DFT (LDA) predicts that MnFePtNi in Imm2 has a mean density of states in a window of roughly ±0.4 eV centred on EF of 1.344 states/eV per atom and a maximum local spin moment of 2.584 μB. rev-vdW-DF2 predicts that PbHgSe2 in Amm2 (at 4 GPa) has a mean atomic volume of 24.4 Å3/atom. PET-MAD-S 1.6 (machine-learned potential) gives BaLuTe2Br in P4/mmm a minimum optical phonon frequency ω_min at the Γ point (imaginary modes negative) of -39.55 cm^-1. DFT (PBEsol) gives NbRuCoAl9 in R3 a formation energy of -0.26 eV/atom. SevenNet-l3i5 (machine-learned potential) gives ordered Hf0.25Zr0.25Ti0.5Si2 in Pm a mean atomic volume of 15.5 Å3/atom. PET-OMat-S (machine-learned potential) gives Zn3PrBi2 in P-3m1 (+3.6% biaxial strain parallel to (0001)) a total energy per atom referenced to zero strain of 9.218 meV/atom and a half-trace of the in-plane stress tensor (compression negative) of 1.620 GPa. MACE-MPA-0 (machine-learned potential) predicts that Hf2ZrTi3Ge2Si in Amm2 (remark: without LO-TO splitting) has a highest-frequency Γ mode without LO–TO splitting of 398 cm^-1. DFT (r2SCAN) gives LiNiC2O6 in R-3 a mean density of states in a window of roughly ±0.2 eV centred on EF of 0.318 states/eV per atom, a degree of spin polarisation around EF of 100 % and a maximum local spin moment of 1.219 μB. HSEsol gives B2 CoFe in Pm-3m (+1.5% biaxial strain in the (110) plane) a theoretical bandgap energy of 0.00 eV. Experiment gives unstrained CoFe (phase not stated) a band gap of 0 eV (metallic, no gap). HISS gives TaRhCu2Ni2 in Imm2 a mean atomic volume of 12.1 Å3/atom. MS-B86bl predicts that AgZnTaO4 in I-4 has a mean atomic volume of 17.3 Å3/atom. PET-OMAD-S (machine-learned potential) predicts that Hf4CN3 in C2/c has a mean atomic volume of 11.6 Å3/atom.